Computed values

| Formula | System | Method | Remark | log10 of the relative uptake rate on W(110) versus Si₃N₄ at 150 °C | log10 of the relative uptake rate on W(110) versus Si₃N₄ at 250 °C | log10 of the relative uptake rate on W(110) versus Si₃N₄ at 350 °C |
|---|---|---|---|---|---|---|
| bare W(110) surface versus an amorphous Si₃N₄ surface with 4.3 NH₂ per nm² and 4.3 NH per nm² | initial uptake of tetrakis(dimethylamido)hafnium after the inhibitor pyrrole (100 Pa; a layer with a one-molecule gap in each cell wherever it stays), precursor partial pressure 10 Pa | transition-state theory on optB88-vdW//r²SCAN+rVV10 (no better than guessing on published processes) | r2SCAN+rVV10 missed its lab check on sticking probabilities; first steps on ideal surfaces, not a film's selectivity; one patch of a glass that a learned potential made; the slab has a lower form; this approach missed its lab check on selectivity; uptake on Si3N4 is rough; uptake on W(110) may be too low | 0.1 | 0.1 | 0.1 |